DFT results

r2SCAN with HSE06 band edges predicts that vanadium at the Zn position in ordered ZnSe0.25S0.75 (space group P-43m) (ordered alloy, under the most favorable growth conditions for the defect, Δμ_V = -0.69 eV and Δμ_Zn = 0 eV relative to the elemental phases) (remark: an unsure finite-size correction; not checked against measurements) has a formation energy with Fermi level at valence band top (charge +3) of 0.09 eV.
B3LYP-D4/C-PCM gives the third transition state in the aqueous cleavage of the Si-Si bond of SiH2(NH2)-SiH3 (a cluster model of silicon-rich nitride) by F⁻ (3 further explicit waters, etchant at 1 mol/L, associative path; at this point: Si-O forms) a Si-Si distance (bond to the leaving group) of 2.357 Å, a magnitude of the imaginary frequency of 149 cm-1, a Si-O distance (forming bond) of 2.459 Å and an angle between the forming bond and the bond to the leaving group of 77 degrees.
r2SCAN+rVV10 predicts that a short-circuited Mo(110)/Hf0.5Zr0.5O2(001)/Mo(110) capacitor with a polar Pca2_1 film (8 cation planes thick, ordered alloy, bcc Mo strained to fit the film, single domain, polarization counted from cubic fluorite, with Ge in place of all the outermost cations at its top interface, polarized away from the top interface) (remark: not checked against measurements; an interface reacted; the film became distorted at an interface) has an out-of-plane electric field in the film (negative if it opposes the polarization) of -7.1 MV/cm.
rev-vdW-DF2//r2SCAN+rVV10 gives the reaction PH2* + H* → PH* + H2(g) (elimination from an adsorbed fragment; the group's H leaves with the other site's H) at two bonded surface atoms (Ge-PH2 and Ge-H) on H/Ge(110) surface, H-covered everywhere but the reaction site (surface supercell of 1.36 nm²) (remark: not checked against measurements; the path's product lies well above the lowest) a reaction energy (to the separated products) of 1.85 eV, a reaction energy (to the adsorbed products, before desorption) of 1.79 eV and a desorption energy of the gaseous product of 0.06 eV.
HSE06 + transition-state theory with a kT/h prefactor gives a Si dangling bond (backed by two Si and one Ge, a model of the Pb1 centre) near the interface of SiO2/Si0.5Ge0.5(001) interface with the Si0.5Ge0.5 strained to Si (1.0 Å into the Si0.5Ge0.5 from interface 1, total charge -1, reaction: Si-H + H in a bond of the channel → bare Si + H2) (remark: one path at one site in one model; the bonds that change differ from those named; this method missed its lab check) a log10 of the zero-point-corrected forward rate per second (at 125 °C) of -1.2 and a log10 of the zero-point-corrected forward rate per second (at 400 °C) of 4.8.
ωB97X-D3(BJ) gives gaseous W(NH2)4Br a dipole moment of 5.29 D.
r2SCAN+rVV10 predicts that zinc blende Zn0.67Mg0.33O with In on 4.17% of the cation sites and compensating vacancies on 2.08% of the cation sites (stress-free, one quasi-random Zn29Mg16In2O48 cell) has an effective coordination number of Zn of 4.0, a mean bond length of Zn of 1.971 Å, an effective coordination number of Mg of 4.0, a mean bond length of Mg of 1.957 Å, an effective coordination number of In of 4.0 and a mean bond length of In of 2.057 Å.
r2SCAN meta-GGA gives polar orthorhombic (Pca21) HfO2 with Al on 3.12% of the cation sites and P on 3.12% of the cation sites (σ = 0, one Hf30AlPO64 SQS supercell, coherent polarization reversal with polar/spacer layer exchange) (remark: the same calculation in r2SCAN+rVV10 missed its lab check; a more distorted form of the stress-free polar phase is lower; another path to the same state is lower; real films switch at far lower fields) an intrinsic coercive field from the path's steepest slope (forward) of 13.8 MV/cm and an intrinsic coercive field from the path's steepest slope (backward) of 19.2 MV/cm.